According to DFT-PBE, CSSc₂ (space group P3m1) (-1.5% (0001) biaxial strain) has an energy relative to the unstrained cell of 3.191 meV/atom and a mean in-plane stress, positive in tension of -1.622 GPa.